compound & symmetry & system & method & remark & result \\
\hline
NbTaPdS₆ & Cm & free-standing 2D crystal, 2 layers & PBE+D3(BJ) & - & work function 5.52 eV \\
Fe₂BaS₃(110) surface & Cmcm & 20.3 Å film & GGA-PBE & doubtful & mean distance to the nearest neighbour 2.336 Å; distance between the film's outermost nuclei 19.05 Å; shortest distance between two atoms 2.146 Å \\
MoWS₃Se & Pm & free-standing 2D crystal, 2 layers & DFT-LDA & doubtful & electron affinity 4.63 eV \\
TaVC & P3m1 & (11-20) surface, 4.5 Å film & GGA-PBE & - & density of states within about 0.2 eV of the Fermi level 0.908 states/eV per atom \\